1. Fe$_2$Mn (C2/m), uniaxial strain ∥ [010]: +1.5%: DFT-PBEsol largest Mn–ligand distance in the first coordination shell 2.474 Å, mean strain normal to the load axis -0.517 %
2. Hf$_2$IrMn$_3$Ti$_2$ (Pmmm), (100) plane strained biaxially by +1.6%: DFT-PBEsol largest Mn–ligand distance in the first coordination shell 2.685 Å, out-of-plane strain ε$_⊥$ for the (100) orientation -1.136 %
3. CrMn$_3$Ni$_2$ (Amm2), at 8 gigapascals: DFT-r2SCAN largest Mn–ligand distance in the first coordination shell 2.508 Å, (V − V$_0$)/V$_0$ -2.680 %
4. MnFe3 (Pmma), +3% uniaxial strain along [100]: DFT-PBEsol largest Mn–ligand distance in the first coordination shell 2.824 Å, mean strain normal to the load axis -0.800 %
5. MnSe$_3$Ta (P2$_1$/m), at 2 gigapascals: rVV10 largest Mn–ligand distance in the first coordination shell 3.016 Å, (V − V$_0$)/V$_0$ -4.440 %
6. Mn5Fe (Cm), -0.8% biaxial strain in the (100) plane: DFT-r2SCAN largest Mn–ligand distance in the first coordination shell 2.477 Å, out-of-plane strain ε$_⊥$ for the (100) orientation 0.675 %
7. MnSe$_3$V (P2$_1$/m), (001) plane strained biaxially by +0.75%: r²SCAN+rVV10 largest Mn–ligand distance in the first coordination shell 2.594 Å, out-of-plane strain ε$_⊥$ for the (001) orientation -0.363 %
8. ordered MnSe$_{0.5}$Te$_{0.5}$ (Pmmn), (001) plane strained biaxially by +2%: DFT-r2SCAN (remark: not the ground state) largest Mn–ligand distance in the first coordination shell 2.968 Å, out-of-plane strain ε$_⊥$ for the (001) orientation -1.334 %
9. MnPdNi (C2/m), at 2.5 GPa: DFT-r2SCAN largest Mn–ligand distance in the first coordination shell 2.807 Å, (V − V$_0$)/V$_0$ -1.559 %
10. Nb4Mn3Fe (Pmmm), +0.8% biaxial strain in the (010) plane: DFT-PBEsol largest Mn–ligand distance in the first coordination shell 2.648 Å, out-of-plane strain ε$_⊥$ for the (010) orientation -0.851 %
11. MnNi$_5$RhTa (Pmmm), uniaxial strain ∥ [010]: +0.8%: DFT-r2SCAN largest Mn–ligand distance in the first coordination shell 2.589 Å, mean strain normal to the load axis -0.234 %
12. Co$_3$MnNi$_3$Pt (Amm2), (010) plane strained biaxially by +0.5%: DFT-PBEsol largest Mn–ligand distance in the first coordination shell 2.600 Å, out-of-plane strain ε$_⊥$ for the (010) orientation -0.637 %